DFT (LDA) run on barium calcium zinc nitride Ba3CaZn2N4 (space group Amm2) (remark: doubtful: the cell and its end members may not have kept one structure) finished: alloy formation enthalpy from the I4/mmm parent compounds Ca2ZnN2 and Ba2ZnN2 = 68.22 meV per atom